Simulation summary

CrSnO₄ (I4̄m2, tetragonal) was studied in r2SCAN+U, where its σ_abs/V for a small spherical nanoparticle in water at λ = 400–700 nm equals 8.3 μm²/μm³ and its σ_abs/V for a small spherical nanoparticle in water at λ = 700–1350 nm equals 9.7 μm²/μm³.
Within r²SCAN, Pd₈As₂Se (C2/m, monoclinic) is found to have a σ_abs/V for a small spherical nanoparticle in water at λ = 400–700 nm of 18 μm²/μm³ and a σ_abs/V for a small spherical nanoparticle in water at λ = 700–1350 nm of 5.4 μm²/μm³.
Within r²SCAN, Sc₃Hf₄Zr (Pmm2, orthorhombic) is found to have a σ_abs/V for a small spherical nanoparticle in water at λ = 400–700 nm of 14 μm²/μm³ and a σ_abs/V for a small spherical nanoparticle in water at λ = 700–1350 nm of 6.1 μm²/μm³.
SrIrAl₂ (R3̄m, rhombohedral) was studied in r²SCAN, where its σ_abs/V for a small spherical nanoparticle in water at λ = 400–700 nm equals 25 μm²/μm³ and its σ_abs/V for a small spherical nanoparticle in water at λ = 700–1350 nm equals 4.2 μm²/μm³.